[G0W0 from r2SCAN (with r2SCAN's spin-orbit coupling added)] In₄As₃P (#215): theoretical least direct gap by G0W0 with spin-orbit coupling = 0.50 eV, theoretical excess of the least direct gap over the band gap by G0W0 with spin-orbit coupling = 0.00 eV
[G0W0 from r2SCAN (with r2SCAN's spin-orbit coupling added)] MgAl2Sb2Se4 (P-3m1): theoretical least direct gap by G0W0 with spin-orbit coupling = 1.02 eV, theoretical excess of the least direct gap over the band gap by G0W0 with spin-orbit coupling = 0.04 eV
[G0W0 from r2SCAN (with r2SCAN's spin-orbit coupling added)] Be2Al4GeSiN8 (P1): theoretical least direct gap by G0W0 with spin-orbit coupling = 6.53 eV, theoretical excess of the least direct gap over the band gap by G0W0 with spin-orbit coupling = 0.00 eV
[G0W0 from r2SCAN (with r2SCAN's spin-orbit coupling added)] Bi2Se3 (R-3c): theoretical least direct gap by G0W0 with spin-orbit coupling = 0.73 eV, theoretical excess of the least direct gap over the band gap by G0W0 with spin-orbit coupling = 0.07 eV
[G0W0 from r2SCAN (with r2SCAN's spin-orbit coupling added)] In2Te3 (P61): theoretical least direct gap by G0W0 with spin-orbit coupling = 1.61 eV, theoretical excess of the least direct gap over the band gap by G0W0 with spin-orbit coupling = 0.00 eV
[G0W0 from r2SCAN (with r2SCAN's spin-orbit coupling added)] Bi₂O₃ (#167): theoretical least direct gap by G0W0 with spin-orbit coupling = 3.57 eV, theoretical excess of the least direct gap over the band gap by G0W0 with spin-orbit coupling = 0.51 eV
[G0W0 from r2SCAN (with r2SCAN's spin-orbit coupling added)] SbO₂ (#9): theoretical least direct gap by G0W0 with spin-orbit coupling = 4.33 eV, theoretical excess of the least direct gap over the band gap by G0W0 with spin-orbit coupling = 0.25 eV
[G0W0 from r2SCAN (with r2SCAN's spin-orbit coupling added)] Cd₃SeS₂ (#9): theoretical least direct gap by G0W0 with spin-orbit coupling = 2.04 eV, theoretical excess of the least direct gap over the band gap by G0W0 with spin-orbit coupling = 0.00 eV
[G0W0 from r2SCAN (with r2SCAN's spin-orbit coupling added)] Zn₂SnTe₄ (#31): theoretical least direct gap by G0W0 with spin-orbit coupling = 1.33 eV, theoretical excess of the least direct gap over the band gap by G0W0 with spin-orbit coupling = 0.24 eV
[G0W0 from r2SCAN (with r2SCAN's spin-orbit coupling added)] Ag2HgSiS4 (I-4): theoretical least direct gap by G0W0 with spin-orbit coupling = 2.16 eV, theoretical excess of the least direct gap over the band gap by G0W0 with spin-orbit coupling = 0.20 eV
[G0W0 from r2SCAN (with r2SCAN's spin-orbit coupling added)] ZnSc2S4 (Pnma): theoretical least direct gap by G0W0 with spin-orbit coupling = 3.16 eV, theoretical excess of the least direct gap over the band gap by G0W0 with spin-orbit coupling = 0.00 eV
[G0W0 from r2SCAN] BF₃ (#14): theoretical least direct gap by G0W0 with spin-orbit coupling = 14.58 eV, theoretical excess of the least direct gap over the band gap by G0W0 with spin-orbit coupling = 0.11 eV
[G0W0 from r2SCAN (with r2SCAN's spin-orbit coupling added)] TaNb₂N₅ (#63): theoretical least direct gap by G0W0 with spin-orbit coupling = 1.84 eV, theoretical excess of the least direct gap over the band gap by G0W0 with spin-orbit coupling = 0.24 eV
[G0W0 from r2SCAN (with r2SCAN's spin-orbit coupling added)] GaAlTeSe₂ (#9): theoretical least direct gap by G0W0 with spin-orbit coupling = 1.89 eV, theoretical excess of the least direct gap over the band gap by G0W0 with spin-orbit coupling = 0.09 eV
[G0W0 from r2SCAN (with r2SCAN's spin-orbit coupling added)] Fr3KPt2BiSb3 (P21/m): theoretical least direct gap by G0W0 with spin-orbit coupling = 1.31 eV, theoretical excess of the least direct gap over the band gap by G0W0 with spin-orbit coupling = 0.25 eV
[G0W0 from r2SCAN (with r2SCAN's spin-orbit coupling added)] AgAuIn3AsTe4 (C2): theoretical least direct gap by G0W0 with spin-orbit coupling = 0.92 eV, theoretical excess of the least direct gap over the band gap by G0W0 with spin-orbit coupling = 0.00 eV
[G0W0 from r2SCAN (with r2SCAN's spin-orbit coupling added)] Bi₂ZnTiO₆ (#146): theoretical least direct gap by G0W0 with spin-orbit coupling = 4.07 eV, theoretical excess of the least direct gap over the band gap by G0W0 with spin-orbit coupling = 0.16 eV
[G0W0 from r2SCAN (with r2SCAN's spin-orbit coupling added)] Ga₃SbSe₃ (#160): theoretical least direct gap by G0W0 with spin-orbit coupling = 1.15 eV, theoretical excess of the least direct gap over the band gap by G0W0 with spin-orbit coupling = 0.19 eV
[G0W0 from r2SCAN (with r2SCAN's spin-orbit coupling added)] Sc₂SnS₄ (#62): theoretical least direct gap by G0W0 with spin-orbit coupling = 2.28 eV, theoretical excess of the least direct gap over the band gap by G0W0 with spin-orbit coupling = 0.32 eV
[G0W0 from r2SCAN (with r2SCAN's spin-orbit coupling added)] α-As₂Te₃ (#12): theoretical least direct gap by G0W0 with spin-orbit coupling = 0.69 eV, theoretical excess of the least direct gap over the band gap by G0W0 with spin-orbit coupling = 0.07 eV
[G0W0 from r2SCAN (with r2SCAN's spin-orbit coupling added)] BiS₂ (#36): theoretical least direct gap by G0W0 with spin-orbit coupling = 1.14 eV, theoretical excess of the least direct gap over the band gap by G0W0 with spin-orbit coupling = 0.08 eV
[G0W0 from r2SCAN (with r2SCAN's spin-orbit coupling added)] KZnSb (#194): theoretical least direct gap by G0W0 with spin-orbit coupling = 1.30 eV, theoretical excess of the least direct gap over the band gap by G0W0 with spin-orbit coupling = 0.00 eV
[G0W0 from r2SCAN (with r2SCAN's spin-orbit coupling added)] Al₂Ge₂TeSe (#160): theoretical least direct gap by G0W0 with spin-orbit coupling = 1.76 eV, theoretical excess of the least direct gap over the band gap by G0W0 with spin-orbit coupling = 0.05 eV
[G0W0 from r2SCAN] BN (#186): theoretical least direct gap by G0W0 with spin-orbit coupling = 10.04 eV, theoretical excess of the least direct gap over the band gap by G0W0 with spin-orbit coupling = 2.24 eV